{"formula": "monoclinic Ba3Ag4Sn2(0 1 0)", "sg": "C2/m", "case": "7.2 Å slab", "xc": "DFT (PBEsol)", "WF [eV]": 3.23}
{"formula": "Hf3NbCN2", "sg": "Imm2", "xc": "DFT (r2SCAN)", "mean density of states in a window of roughly ±0.4 eV centred on EF [states/eV per atom]": 0.430}
{"formula": "tetragonal KAg2VO4", "sg": "I-42m", "xc": "hybrid DFT (HSE06)", "enthalpy of formation [eV per atom]": -1.53}
{"formula": "Ti3VC3", "sg": "Cmcm", "case": "neutral Ti vacancy (site 2 of 2), 28-atom cell, from the pure elements", "xc": "hybrid DFT (HSE06)", "remark": "doubtful: it includes the strain energy of another functional's geometry", "formation enthalpy [eV]": 7.69}
{"formula": "monoclinic Ga3Al2P2Sb3", "sg": "Cm", "xc": "DFT (r2SCAN)", "harmonic average of the effective mass of holes over crystal directions [m₀]": 0.251}
{"formula": "tetragonal RhCu", "sg": "I41/amd", "xc": "rVV10", "remark": "doubtful: it includes the strain energy of another functional's geometry", "enthalpy of formation [eV per atom]": 0.09}
{"formula": "Na2Te3Mo3O16", "sg": "C2", "case": "neutral O vacancy (site 3 of 8), 24-atom cell", "xc": "DFT (PBEsol)", "net magnetic moment of the simulation cell (spin only) [Bohr magnetons]": 2}
{"formula": "Ba3SrTa2O9", "sg": "P63/m", "case": "N substituting for O (5-fold site), 1 in 18", "xc": "hybrid DFT (HSE06)", "remark": "doubtful", "calculated maximum gap around the Fermi energy [eV]": 2.161}
{"formula": "trigonal Ta3Nb2C2N3", "sg": "P3m1", "case": "neutral C-on-N antisite (CN) (next to 6 Nb), supercell of 40 atoms", "xc": "r2SCAN+SOC", "mean density of states in a window of roughly ±0.4 eV centred on EF [states/eV per atom]": 0.460}
{"formula": "Y5Ru4Ni", "sg": "P4/mmm", "case": "(101) surface, 9.9 Å film", "xc": "DFT-LDA", "mean density of states in a window of roughly ±0.2 eV centred on EF [states/eV per atom]": 0.820}
{"formula": "rhombohedral K2Na2HgAs2(11-20)", "sg": "R-3m", "case": "10.6 Å slab", "xc": "TM", "ionisation energy [eV]": 3.20}
{"formula": "TaRu3Co2Al4", "sg": "Amm2", "case": "(010) surface, 6.3 Å film", "xc": "hybrid DFT (HSE06)", "remark": "doubtful: it includes the strain energy of another functional's geometry", "E_surf [J/m²]": 2.33}